compound & system & functional & remark & result \\
\hline
dissociation of adsorbed Si$_2$H$_6$ to adsorbed SiH$_3$SiH$_2$ and H on Sc/Si-terminated ScSi(010) (unit cell with c < a < b) & - & optB88-vdW//rev-vdW-DF2 & the same calculation in rev-vdW-DF2 missed its lab check & activation barrier relative to the adsorbed reactant 0.26 eV; TS energy vs. gas-phase reactant -1.62 eV \\
CH$_2$OH* → CHOH* + H* on the Al-terminated RuAl(100) surface & - & optB88-vdW//rev-vdW-DF2 & the same calculation in rev-vdW-DF2 missed its lab check & activation barrier relative to the adsorbed reactant 2.02 eV \\
CH$_2$CHCH* → C$_2$H$_2$* + CH$_2$* reaction on nickel-terminated δ-Ni$_2$Si(100) (axes b < a < c) & - & RPBE//rev-vdW-DF2 & the surface itself rearranges & activation barrier relative to the adsorbed reactant 1.30 eV \\
SiH$_2$(CH$_3$)$_2$* → SiH(CH$_3$)$_2$* + H* on Mo(110) & - & r2SCAN+rVV10//rev-vdW-DF2 & the same calculation in rev-vdW-DF2 missed its lab check; it probably has a faster way to split & activation barrier relative to the adsorbed reactant 0.02 eV; TS energy vs. gas-phase reactant -2.39 eV \\
dissociation of adsorbed CH$_3$O into CH$_3$* and O* on Al-terminated θ-CuAl$_2$(001) & - & RPBE//rev-vdW-DF2 & - & activation barrier relative to the adsorbed reactant 1.04 eV \\
SiCl$_2$F* → SiClF* + Cl* on Co/Si-terminated CoSi(100) & - & optB88-vdW//rev-vdW-DF2 & the same calculation in rev-vdW-DF2 missed its lab check; the top lies below the separated reactants or products & activation barrier relative to the adsorbed reactant 0.16 eV \\
CHCHCHC* → CCHCHC* + H* on N/Ti-terminated TiN(100) & - & RPBE//rev-vdW-DF2 & - & activation barrier relative to the adsorbed reactant 1.84 eV \\
the reaction cyclo[CH(SiH3)CHCHCHCH]* → (Cp)* + SiH3* on Si-terminated hexagonal MoSi2(10-11) & - & rev-vdW-DF2 & this method missed its lab check; the surface itself rearranges & activation barrier relative to the adsorbed reactant 1.47 eV; TS energy vs. gas-phase reactant 0.28 eV \\
SiFI$_2$* → SiFI* + I* on the Si-terminated TaSi$_2$(10$\bar{1}$2) surface & - & rev-vdW-DF2 & this method missed its lab check & activation barrier relative to the adsorbed reactant 0.12 eV \\
reaction Al(EtCp)Cl2* → AlCl2* + (EtCp)* on Al/Ir-terminated IrAl(110) & - & rev-vdW-DF2 & this method missed its lab check & activation barrier relative to the adsorbed reactant 0.64 eV; TS energy vs. gas-phase reactant -2.54 eV \\
Al(CH$_3$CH(CH$_2$)CH$_3$)3F* → Al(CH$_3$CH(CH$_2$)CH$_3$)3* + F* on the Al-terminated Al$_3$Ti(110) surface & - & r2SCAN+rVV10//rev-vdW-DF2 & the same calculation in rev-vdW-DF2 missed its lab check; only an estimate, as no saddle converged & activation barrier relative to the adsorbed reactant 0.91 eV \\
formation of cyclo[C(CH$_2$CH$_3$)(SiCl$_2$)CHCHCHCH]* and Cl* from cyclo[C(CH$_2$CH$_3$)(SiCl$_3$)CHCHCHCH]* on the Si termination of IrSi(011) (lattice constants b < a < c) & - & rev-vdW-DF2 & this method missed its lab check & activation barrier relative to the adsorbed reactant 2.02 eV; TS energy vs. gas-phase reactant 0.17 eV \\
dissociation of adsorbed CHNH$_2$ into adsorbed CHNH and adsorbed H on the Ru/Si-terminated (110) surface of CsCl-type RuSi & - & RPBE//rev-vdW-DF2 & - & activation barrier relative to the adsorbed reactant 1.20 eV \\
SiH$_3$N(C(CH$_3$)(NCH(CH$_3$)$_2$))(CH(CH$_3$)$_2$)* decomposition to SiH$_3$* and iPr-amd* on NiSi(111) with Ni/Si termination & iPr-amd: N,N'-diisopropylacetamidinate & RPBE//rev-vdW-DF2 & the reactant is unbound in this method, so this means little & activation barrier relative to the adsorbed reactant 0.83 eV \\
CH$_3$CHCH$_2$* → CH$_3$CHCH* + H* on the Si-terminated NiSi$_2$(111) surface & - & rev-vdW-DF2 & this method missed its lab check & activation barrier relative to the adsorbed reactant 1.34 eV; TS energy vs. gas-phase reactant 0.27 eV \\
SiH$_2$Cl* → SiHCl* + H* on the Si-terminated C54-TiSi$_2$(111) surface & - & RPBE//rev-vdW-DF2 & - & activation barrier relative to the adsorbed reactant 0.13 eV \\